Simulation summary

crystal	symmetry	functional	mean atomic volume [Å³/atom]
ordered GeS0.8Se0.2	Immm	LDA	19.0